1. C5F2BrI2N (P21/c, monoclinic): HSE06+D3(BJ) formation energy per atom -0.28 eV per atom
2. Rh-Ag-Cu-Al compound Rh3AgCu2Al2 (Pmmm, orthorhombic): HSE06 formation energy per atom -0.56 eV per atom
3. yttrium silver silicide Y2Ag5Si2 (P4/mmm, tetragonal): r²SCAN+rVV10 formation energy per atom -0.23 eV per atom
4. CdK2GeO4 (I-4, tetragonal): MACE-MPA-0 (machine-learned potential) formation energy per atom -1.73 eV per atom
5. TaNbW2Co8 (P3m1): LDA (remark: doubtful: it includes the strain energy of another functional's geometry) formation energy per atom -0.17 eV per atom
6. C7H9N (Fdd2, orthorhombic): rVV10 formation energy per atom -0.14 eV per atom
7. Fe2P2N3Br3 (P1): MS0 (remark: doubtful: it includes the strain energy of another functional's geometry) formation energy per atom -0.05 eV per atom
8. Ta-Pd-Pt compound Ta4Pd3Pt (Fmm2, orthorhombic): SOGGA formation energy per atom -0.38 eV per atom